Computed values

MgZnAgF$_{5}$ in #36 | r²SCAN | conduction-band effective mass: 0.52 m_e